Calculated properties

PET-OMat-S (machine-learned potential) predicts that Ge2 Ir1 Ni2 Pt1 Si2 (Pm) has a volume of 14 Å3/atom.

DFT-PBE gives Cu2 Ga1 In1 Se4 (I4̄) ((001) biaxial strain, ε = -3%) a volume of 24 Å3/atom.

r2SCAN+rVV10 gives Al1 In2 Sb3 (P3m1) a volume of 33 Å3/atom.

PBE+D3(BJ) gives In8 S3 Se3 Te2 (Pm) a volume of 30 Å3/atom.